Compound	Case	Functional	Remark	Quadrupole coupling C_Q of ¹⁷O [MHz]
amorphous InGaZnO₄ with a low mass density of 5.24 g cm⁻³	O atom (bonded to 2 In and 2 Zn at 2.01 to 2.19 Å), quenched, defect-free, sample ID 6	LAK on r2SCAN geometries	such values missed their lab check; a learned potential made the glass; the sign means little, as η is near 1	-1.61